Computed values

compound & symmetry & case & functional & remark & result \\
\hline
pristine C54 TiSi$_{2}$(001) & - & surface Si atom (bonded to 2 Si and 4 Ti, and to Si of the adsorbate; 0.1 Å below the adsorbate-free surface's top heavy atom) beside reacted trisilylamine (split into H8NSi3 (on Si and Ti) and H (on Si and Ti)), adsorbed at an areal density of 0.64/nm² & r2SCAN+rVV10 & the thin slab distorts; the surface is metastable, as it has a lower form; other products may be lower & d$_{min}$(Si–Si) 2.41 angstrom; Si-Si bond length (max) 2.53 angstrom; minimum bond distance r$_{min}$(Si–Ti) 2.50 angstrom; maximum Si–Ti bond length 2.92 angstrom; d(Si_surf–Si_ads) 2.32 angstrom \\
single sulfur atom substituted into the molybdenum lattice 1.4 Å beneath the (100) face & - & off-site relaxation of S & RPBE on rescaled rev-vdW-DF2 geometries & the same calculation in rev-vdW-DF2 missed its lab check on pure metals; metastable, as a structure with a displaced host atom lies over 1 eV lower & ΔE for host + H$_{2}$S(g) → host with S replacing one Mo + H$_{2}$(g) + Mo(s) 1.14 eV; segregation energy relative to the equivalent site 4.6 Å below the surface (negative if this site is favored) -1.05 eV \\
amorphous In-Ga-Zn-O (In:Ga:Zn = 4:1:1) & - & In atom (neighbours O at 2.07, 2.08, 2.12, 2.24 and 2.34 Å; nearest metal Zn at 3.00 Å; 2.47 Å from the defect) at an O vacancy holding one H (charge 0; as H on metal; the missing O was bonded to 2 In, 1 Ga and 1 Zn; nearest metals Zn at 1.9 Å, In at 1.9 Å, Zn at 2.7 Å, In at 2.7 Å and In at 3.5 Å) & r2SCAN & a learned potential made the glass; it may ionize in a larger cell; this form is never the stable one in HSE06 & s-orbital spin population in the atom's PAW sphere 0.002 electrons; l = 1 projected spin population in the atom's PAW augmentation sphere 0.002 electrons; d-projected spin population within the atomic PAW sphere 0.001 electrons \\
cubic Ir & Fm-3m, no. 225 & close-packed step with a triangular microfacet (type B) between (111) terraces, unreconstructed monolayer-high step modeled by a (553) vicinal slab with 10.2 Å terraces, at the Ir site having 11 neighbors within a radius of 3.25 Å & PBEsol & - & displacement u$_{⊥}$ from the bulk lattice site (normal to the vicinal plane, positive outwards) 0.07 angstrom; mean bond strain with respect to the bulk crystal 0.1 %; occupied d-band center relative to the Fermi level -3.57 eV \\